Calculated properties

Formula  Case  Functional  Remark  ZPE-corrected minus uncorrected reaction energy (both measured from the free gas and the empty glass) [eV]
amorphous Ga2O3  reaction Ga-O + HCl → Ga-Cl + H-O of one molecule with one Ga-O bond, at one 1.79 Å bond picked for a low transition state and for a low product, with the attacked Ga bonded to 4 O, and the leaving O to 2 Ga at an angle of 103° to the bond  r2SCAN+rVV10  a learned potential made the glass; other bonds change too; the molecule falls apart with no barrier; the attacked bond doesn't fully break  0.15